DFT results

compound, functional, E_bind [meV/Å^2], interface spacing [angstrom], interfacial dipole shift [eV]
PdS2 on ZrSSe, r2SCAN+rVV10, 15.1, 3.21, -0.116
PtS2/WTe2 van der Waals heterostructure, r2SCAN+rVV10, 16.3, 3.60, 0.209
SiH/Sb2Te3 van der Waals heterostructure, r2SCAN+rVV10, 8.68, 2.89, -0.0227
Ca(OH)2/InSe van der Waals heterostructure, r2SCAN+rVV10, 10.9, 2.43, -0.126